Simulation summary

With r2SCAN, we obtain for AgPt(SO4)2 [C2/m, no. 12] a bulk over shear modulus of 2.35, a longitudinal sound speed of 3.88 km/s, a transverse sound speed of 2.02 km/s, a mean sound speed of 2.26 km/s, a Debye temperature of 285 K and a minimum lattice thermal conductivity of 0.79 W/(m K).

Calculations on Ta4Mn [I4/m, no. 87] with r2SCAN (remark: metallic, and in good metals electrons carry most of the heat) yield a bulk over shear modulus of 3.15, a longitudinal sound speed of 4.45 km/s, a transverse sound speed of 2.10 km/s, a mean sound speed of 2.36 km/s, a Debye temperature of 276 K and a minimum lattice thermal conductivity of 0.74 W/(m K).